## alpha-Al2O3 (R-3c), Hf on Al's site next to Mg on Al's site, in its lowest form at each charge
DD-r2SCAN results
remark: not checked against measurements
trap level Et − Ev (+1/0): 1.33 eV
pressure coefficient of the (+1/0) transition level relative to the valence band maximum: -9 meV/GPa
d(EC − ET)/dp, +1/0 level: 59 meV/GPa

## CaF2 (Fm-3m), La on Ca's site next to a vacancy of F, in its lowest form at each charge
DD-r2SCAN results
remark: not checked against measurements
trap level Et − Ev (0/−1): 11.28 eV
pressure coefficient of the (0/-1) transition level relative to the valence band maximum: 32 meV/GPa
d(EC − ET)/dp, 0/-1 level: 39 meV/GPa

## ordered Mg0.25Zn0.75Se (P-43m, cubic), Pd interstitial, alloy with an ordered atomic arrangement
DD-RSH-CAM results
remark: a lower state may be missing; less sure for a partly filled d or f shell; this method missed its lab check
trap level Et − Ev (+2/+1): 0.30 eV
trap depth Ec − Et (+2/+1): 3.07 eV
trap level Et − Ev (+1/0): 1.31 eV
trap depth Ec − Et (+1/0): 2.06 eV

## zircon (ZrSiO4), La–N defect pair (La(Zr)–N(O)), lowest-energy configuration for each charge state
r²SCAN results
remark: the spin is unsure; the pair may not be bound; not checked against measurements
trap level Et − Ev (0/−1): 1.29 eV
pressure coefficient of the (0/-1) transition level relative to the valence band maximum: 0 meV/GPa
d(EC − ET)/dp, 0/-1 level: 28 meV/GPa

## Si2ON2 (Cmc21), Mo on Si's site
HSE06 results
remark: less sure for a partly filled d or f shell; the host's gap may be too narrow
trap level Et − Ev (−2/−4): 5.73 eV
trap depth Ec − Et (−2/−4): 0.87 eV

## Zn2SnO4 (P4122), Co on Sn's site
r2SCAN with HSE06 band edges results
remark: less sure for a partly filled d or f shell; the host's gap may be too narrow; this method missed its lab check
trap level Et − Ev (+1/0): 0.96 eV
trap depth Ec − Et (+1/0): 2.31 eV
trap level Et − Ev (0/−1): 1.99 eV
trap depth Ec − Et (0/−1): 1.28 eV

## wurtzite AlN (P63mc), K on Al's site, net spin 0 μB at charge +2 and 1 μB at charge +1
DD-r2SCAN results
remark: the spin is unsure; may be a broken-symmetry spin state
trap level Et − Ev (+2/+1): 1.18 eV
trap depth Ec − Et (+2/+1): 5.47 eV

## zinc-blende CdTe, Cl interstitial
DD-RSH-CAM results
remark: a lower state may be missing; spin-orbit coupling matters here, and is left out; this method missed its lab check
trap level Et − Ev (+1/−1): 0.80 eV
trap depth Ec − Et (+1/−1): 1.16 eV

## WO3 (P2_1/c, monoclinic), vanadium on the W site
r2SCAN with HSE06 band edges results
remark: less sure for a partly filled d or f shell; the host's gap is unsure; this method missed its lab check
trap level Et − Ev (+3/+2): 0.76 eV
trap depth Ec − Et (+3/+2): 2.34 eV

## ordered In0.25Al0.75P (P-43m, cubic), Ta on the In site, alloy with an ordered atomic arrangement
DD-RSH-CAM results
remark: spin-orbit coupling matters here, and is left out; less sure for a partly filled d or f shell; a charge may not be stable
trap level Et − Ev (0/−1): 2.54 eV
trap depth Ec − Et (0/−1): 0.01 eV

## rhombohedral BaTiO3 (R3m), W on Ti's site
DD-RSH-CAM results
remark: spin-orbit coupling matters here, and is left out; less sure for a partly filled d or f shell
trap level Et − Ev (+2/+1): 3.75 eV
trap depth Ec − Et (+2/+1): 1.44 eV

## ordered Mg0.5Zn0.5Se (P-4m2, tetragonal), As interstitial, alloy with an ordered atomic arrangement
r2SCAN+rVV10 with HSE06 band edges results
remark: a lower state may be missing; the guest may have taken a host atom's site; a charge may not be stable; the host's gap may be too narrow
trap level Et − Ev (+2/+1): 0.53 eV
trap depth Ec − Et (+2/+1): 2.41 eV

## ordered In0.5Al0.5P (P-4m2, tetragonal), Pd on the In site
G0W0 from r2SCAN + r2SCAN relaxation energies results
remark: less sure for a partly filled d or f shell; not converged with the cell's size; not checked against measurements
trap level Et − Ev (+1/0): 0.43 eV

## ScAl7N8 (Cm), Cd on Sc's site, an ordered alloy
DD-RSH-CAM results
remark: this method missed its lab check
trap level Et − Ev (0/−1): 1.72 eV
trap depth Ec − Et (0/−1): 4.28 eV

## α-quartz SiO2 (P3221), Ag on Si's site, net spin 2 μB at charge +1 and 1 μB at charge 0
r²SCAN results
remark: the same atoms are lower as another defect; one charge would lose its carrier to a band; this method missed its lab check
trap level Et − Ev (+1/0): -0.01 eV
trap depth Ec − Et (+1/0): 6.61 eV

## excess Ir atom dissolved in methylated organosilicate (SiCOH), one –CH3 per Si, mean of per-cell minimum-energy sites
PBEsol on r2SCAN geometries results
remark: not checked against measurements; the glass is a bond-switching model; inside a band
trap level Et − Ev (+2/+1): -0.94 eV

## wurtzite GaN (P63mc), interstitial H next to interstitial N, net spin 0 μB at charge +2 and 1 μB at charge +1
HISS results
remark: the pair isn't bound at some charges; this method missed its lab check
trap level Et − Ev (+2/+1): 0.25 eV
trap depth Ec − Et (+2/+1): 3.81 eV

## an adatom of F on free-standing monolayer SnSe (puckered)
dielectric-dependent range-separated hybrid r2SCAN results
remark: such values missed their lab check
trap level Et − Ev (+1/−1): 0.75 eV
trap depth Ec − Et (+1/−1): 1.44 eV
defect level ε(+1/-1) with respect to the vacuum level: -4.33 eV

## Si_S defect in a free-standing 1T-ZrS2 monolayer
HSE06 results
remark: depends on the cell's size; such values missed their lab check
trap level Et − Ev (+1/0): 1.68 eV
trap depth Ec − Et (+1/0): 0.38 eV
defect level ε(+1/0) with respect to the vacuum level: -5.43 eV

## extra Mo in BPSG doped at 3 B and 2 P per 14 Si, mean of per-cell minimum-energy sites
DD-PBE0 on r2SCAN geometries results
remark: not checked against measurements; the glass is a bond-switching model
trap level Et − Ev (+3/+2): 2.53 eV

## ordered AlSb0.75As0.25 (P-43m, cubic), Zn interstitial, alloy with an ordered atomic arrangement
HSE06 results
remark: a charge may not be stable; a lower state may be missing; spin-orbit coupling matters here, and is left out; this method missed its lab check
trap level Et − Ev (+2/+1): 0.20 eV
trap depth Ec − Et (+2/+1): 1.22 eV

## rhombohedral YOF (R-3m, rhombohedral), Re on the Y site
HSE06 results
remark: spin-orbit coupling matters here, and is left out; less sure for a partly filled d or f shell; a charge may not be stable; the host's gap may be too narrow
trap level Et − Ev (+1/0): 4.03 eV
trap depth Ec − Et (+1/0): 2.61 eV
trap level Et − Ev (0/−1): 4.05 eV
trap depth Ec − Et (0/−1): 2.59 eV

## HfSiO4 (I41/amd), interstitial N
DD-RSH-CAM results
remark: a lower state may be missing; this method missed its lab check
trap level Et − Ev (0/−1): 4.33 eV
trap depth Ec − Et (0/−1): 4.56 eV
trap level Et − Ev (−1/−3): 6.11 eV
trap depth Ec − Et (−1/−3): 2.78 eV

## B-Nb2O5 (C2/c), B on O's site, on the 8f site with 2 Nb neighbours at a mean 1.94 Å
G0W0 from r2SCAN + r2SCAN relaxation energies results
remark: a lower state may be missing; an unsure finite-size correction; the host's gap is unsure; the carriers probably lie mostly on the host's atoms; not converged with the cell's size; not checked against measurements
trap level Et − Ev (+5/+4): 3.22 eV